## Li4PCl (R-3m), +1% biaxial strain in the (0001) plane
revPBE+D3(BJ) results
electron effective mass m*: 0.37 m₀

## monoclinic Sn3Cd2O8 (C2/m)
PBEsol results
electron effective mass m*: 0.21 m₀

## chalcopyrite LiGaTe2 (I-42d)
r2SCAN results
electron effective mass m*: 0.50 m₀

## monoclinic ZnMgCl4 (C2/m), under biaxial strain of +0.8% in the (100) plane
r²SCAN+D4 results
electron effective mass m*: 0.50 m₀

## PbHfO3 (I4/m)
mBJ results
electron effective mass m*: 0.47 m₀

## rhombohedral NbTaLiAgO6 (R3), uniaxial strain ∥ [0001]: +2%, transverse dimensions constant
PBE results
remark: doubtful
electron effective mass m*: 1.46 m₀

## cubic Cs2AgSbBr6 (caesium silver antimony bromide) (Fm-3m), constrained to the Cs2AgSbI6 lattice
PBE results
electron effective mass m*: 0.28 m₀

## orthorhombic Hf2PbSrS6 (Amm2)
r2SCAN results
electron effective mass m*: 0.43 m₀

## rhombohedral Bi2Te3 (dibismuth tritelluride) (R-3m), under biaxial strain of -2% in the (0001) plane
PBE+D3(BJ) results
electron effective mass m*: 0.09 m₀
measured: unstrained Bi2Te3 (tetradymite, R-3m): electron mass = 0.58 m_e (density-of-states)

## Pb3TeO6 (Cmcm)
rVV10 results
electron effective mass m*: 0.66 m₀

## cubic zinc thioindate (Fd-3m)
GLLB-SC results
electron effective mass m*: 0.16 m₀

## Ba3Ti2SnO9 (Cmmm), at 5 GPa
r2SCAN results
electron effective mass m*: 2.05 m₀

## SnSi3O8 (R3m)
revPBE results
electron effective mass m*: 1.20 m₀

## orthorhombic Ti2N2ClBr (Pmm2)
MS2 results
remark: doubtful
electron effective mass m*: 0.43 m₀

## monoclinic Sn2S3Se (Cm)
r²SCAN+D3(BJ) results
remark: doubtful
electron effective mass m*: 0.37 m₀

## HfTi3O8 (Cm), +1.2% biaxial strain in the (001) plane
PBE results
electron effective mass m*: 0.71 m₀

## rhombohedral Al4As3Sb (R3m), under biaxial strain of +2.4% in the (10-10) plane
PBE results
remark: doubtful
electron effective mass m*: 0.34 m₀

## hexagonal Mo3WS8 (P-6m2), ε_[11-20] = -1.5%, uniaxial
PBE+D3(BJ) results
remark: doubtful
electron effective mass m*: 0.57 m₀

## Nb2O5 (Pmmn)
PBEsol results
electron effective mass m*: 0.61 m₀
measured: Nb2O5 (α): electron mass = 4 m_e (oxygen-deficient, n-type, Seebeck effect)

## tetragonal Al2LuLaO6 (P4/mmm), P = 5 GPa
PBEsol results
electron effective mass m*: 0.48 m₀

## trigonal GaScYN3 (P3m1), ε_[11-20] = -1%, uniaxial
revPBE results
remark: doubtful
electron effective mass m*: 0.34 m₀

## monoclinic GaInSTe (Pm), under biaxial strain of +0.8% in the (001) plane
PBE results
remark: doubtful: the k-points may have missed a band edge, or a crossing of bands
electron effective mass m*: 0.37 m₀

## monoclinic AlIn3P2As2 (Cm), under biaxial strain of +2% in the (001) plane
vdW-DF-C09 results
electron effective mass m*: 0.05 m₀

## kappa-aluminum(III) oxide
PBE results
electron effective mass m*: 0.37 m₀

## monoclinic ZrI4 (zirconium(IV) iodide) (P2/c)
GLLB-SC results
remark: doubtful
electron effective mass m*: 1.86 m₀

## In3GaO6 (R3), -0.75% biaxial strain in the (0001) plane
PBEsol results
electron effective mass m*: 0.17 m₀

## YLuTa2O8 (C2), -1.2% biaxial strain in the (001) plane
PBE results
electron effective mass m*: 1.48 m₀

## BaSrMgTeO6 (F-43m)
PBEsol results
electron effective mass m*: 0.35 m₀

## tetragonal ZnCdC4N4S4 (I-4), ε_[001] = +2.4%, uniaxial
PBE results
remark: doubtful
electron effective mass m*: 5.66 m₀

## monoclinic GaIn3TeSe3 (Pm), (001) biaxial strain, ε∥ = -2.25%, ε⊥ = 0
r²SCAN+D3(BJ) results
electron effective mass m*: 0.14 m₀

## trigonal Al4YBN6 (P3m1)
GLLB-SC results
electron effective mass m*: 0.47 m₀

## monoclinic HfSSe (C2/m), [010], [100] shear strain component = +3.6%
rev-vdW-DF2 results
electron effective mass m*: 0.43 m₀